When an O atom (bonded to 2 Ga; to 1 In and 2 Ga without the defect; 2.39 Å from the defect) at an O vacancy holding one H (charge +1; as H on metal; the missing O was bonded to 1 In and 2 Ga; nearest metals Ga at 2.1 Å, In at 2.3 Å, Ga at 2.7 Å, Ga at 3.3 Å and In at 3.5 Å) in amorphous InGaO_x (In/Ga = 3/1) is calculated with HSE06 on r2SCAN geometries (remark: such values missed their lab check; a learned potential made the glass), the ¹⁷O C_Q is -4.74 MHz.